Calculated properties

Hf2Ti5N7 (R-3m), P substituting for N (site 4 of 4), 14.3% P | DFT-PBEsol | density of states N(E) averaged over approximately E_F ± 0.4 eV 0.423 states/eV per atom
Cu3Sn2Bi (P6_3/mmc) | DFT-HSE06 | density of states N(E) averaged over approximately E_F ± 0.4 eV 0.346 states/eV per atom
TiCo (Pm-3m), Mn substituting for Ti, 1 in 16 | DFT-r2SCAN | density of states N(E) averaged over approximately E_F ± 0.4 eV 0.580 states/eV per atom | electron spin polarization in an energy window around E_F 62.12 % | total spin moment m_s of the cell 17.22 μ_B | largest on-site spin moment 3.553 μ_B
Sr3CaAg4 (P4/mmm), neutral Sr vacancy (site 2 of 3), 32-atom cell | r2SCAN+SOC | density of states N(E) averaged over approximately E_F ± 0.4 eV 0.639 states/eV per atom
MoVSn2S8 (P3m1), Te replacing S (Te_S) (site 2 of 8), 1 in 32 | DFT (LDA) | density of states N(E) averaged over approximately E_F ± 0.4 eV 0.359 states/eV per atom | total spin moment m_s of the cell 2.489 μ_B | largest on-site spin moment 0.627 μ_B
Ag2CuSn (P4/mmm) | HISS | density of states N(E) averaged over approximately E_F ± 0.4 eV 0.250 states/eV per atom
MgNi3 (P-4m2), Pd replacing Ni (Pd_Ni) (12-fold site), 11.1% Pd | SCAN | density of states N(E) averaged over approximately E_F ± 0.4 eV 1.051 states/eV per atom
InAuCuBi (P3m1), neutral In vacancy (V_In), 36-atom cell | DFT-r2SCAN | density of states N(E) averaged over approximately E_F ± 0.4 eV 0.364 states/eV per atom
Zr6FeGa2 (P-62m) | DFT-HSE06 | density of states N(E) averaged over approximately E_F ± 0.4 eV 0.807 states/eV per atom
NbIrCo4 (F-43m), Ni substituting for Co, 1 in 16 | DFT-HSE06 (remark: doubtful: the run may have ended in a false, metastable or unconverged electronic or spin state) | density of states N(E) averaged over approximately E_F ± 0.4 eV 0.304 states/eV per atom | electron spin polarization in an energy window around E_F -50.28 %
TiNbV4 (F-43m), Zr substituting for Nb, 1 in 4 | DFT-HSE06 (remark: doubtful: the cell isn't fully relaxed) | density of states N(E) averaged over approximately E_F ± 0.4 eV 1.308 states/eV per atom
La2Au4Ga3Si (P-4m2), neutral Si antisite on the Ga site (Si_Ga) (4-fold site), 30-atom cell | DFT-r2SCAN | density of states N(E) averaged over approximately E_F ± 0.4 eV 0.457 states/eV per atom
LuAuAl (P31m), In replacing Al (In_Al), 1 in 9 | DFT-r2SCAN | density of states N(E) averaged over approximately E_F ± 0.4 eV 0.452 states/eV per atom
Sc6As3PS2 (P-1) | mBEEF | density of states N(E) averaged over approximately E_F ± 0.4 eV 0.298 states/eV per atom
La2Ag3CuSn4 (P-4m2) | DFT-HSE06 | density of states N(E) averaged over approximately E_F ± 0.4 eV 0.314 states/eV per atom
La2YSn (P4/mmm), Pb replacing Sn (Pb_Sn), 25% Pb | DFT-PBEsol | density of states N(E) averaged over approximately E_F ± 0.4 eV 1.192 states/eV per atom
Fe5Co2Pd2Ni (P4/mmm), Mn replacing Fe (Mn_Fe) (next to 4 Co, 4 Fe and 4 Pd), 10% Mn | DFT-PBEsol | density of states N(E) averaged over approximately E_F ± 0.4 eV 0.879 states/eV per atom | electron spin polarization in an energy window around E_F -48.10 % | total spin moment m_s of the cell 37.69 μ_B | largest on-site spin moment 3.268 μ_B
AuInSn (P6_3mc), neutral Au vacancy (V_Au), 24-atom cell | DFT-r2SCAN | density of states N(E) averaged over approximately E_F ± 0.4 eV 0.399 states/eV per atom
SrPd3CuB (P6/mmm), neutral B vacancy (V_B), 36-atom cell | DFT-r2SCAN | density of states N(E) averaged over approximately E_F ± 0.4 eV 0.269 states/eV per atom
Hf2Zr4PtAu3Ni2Al6 (Cm) | HSEsol | density of states N(E) averaged over approximately E_F ± 0.4 eV 0.349 states/eV per atom | HfZr2Pt2NiAl3–HfZr2Au2NiAl3 mixing energy (Amm2 endmembers as reference) 5.668 meV atom⁻¹
CaPd3Au (Imma) | DFT-r2SCAN | density of states N(E) averaged over approximately E_F ± 0.4 eV 0.513 states/eV per atom
Mg4PdZn2 (R-3m), In replacing Mg (In_Mg) (7-fold site), 1 in 16 | r2SCAN+rVV10 | density of states N(E) averaged over approximately E_F ± 0.4 eV 0.313 states/eV per atom
HfMoGe (Pnma) | vdW-DF2 | density of states N(E) averaged over approximately E_F ± 0.4 eV 0.467 states/eV per atom
MnRh2In (P4/mmm), neutral Mn antisite on the In site (Mn_In), under -1% of biaxial strain in the (001) plane, 32-atom cell | DFT-PBEsol | density of states N(E) averaged over approximately E_F ± 0.4 eV 0.662 states/eV per atom | electron spin polarization in an energy window around E_F 65.21 % | total spin moment m_s of the cell 37.79 μ_B | largest on-site spin moment 3.795 μ_B
sodium (Na) (Im-3m), neutral C interstitial defect (C_i), 32-atom cell | DFT-HSE06 (remark: doubtful) | density of states N(E) averaged over approximately E_F ± 0.4 eV 0.469 states/eV per atom
δ′-niobium nitride (P6_3/mmc), Ti replacing Nb (Ti_Nb), 1 in 18 | DFT-r2SCAN | density of states N(E) averaged over approximately E_F ± 0.4 eV 0.233 states/eV per atom
D019 Ti3In, Pt replacing In (Pt_In), 1 in 6 | r2SCAN+rVV10 | density of states N(E) averaged over approximately E_F ± 0.4 eV 1.197 states/eV per atom
Hf2Ir2CoNiAl2 (P-4m2) | HISS | density of states N(E) averaged over approximately E_F ± 0.4 eV 0.315 states/eV per atom | electron spin polarization in an energy window around E_F 32.70 % | largest on-site spin moment 1.723 μ_B
ScRhGa5 (P4/mmm), Ni replacing Rh (Ni_Rh), 1 in 4 | DFT-r2SCAN | density of states N(E) averaged over approximately E_F ± 0.4 eV 0.282 states/eV per atom
TaNbNiSi2 (Cm) | BLYP | density of states N(E) averaged over approximately E_F ± 0.4 eV 0.325 states/eV per atom
La2PdCu3As4 (C222), Au substituting for Cu (4-fold site), 1 in 9 | DFT-PBEsol | density of states N(E) averaged over approximately E_F ± 0.4 eV 0.321 states/eV per atom
Ni6SnSe2 (Cm), In substituting for Sn, 1 in 4 | DFT-HSE06 | density of states N(E) averaged over approximately E_F ± 0.4 eV 0.390 states/eV per atom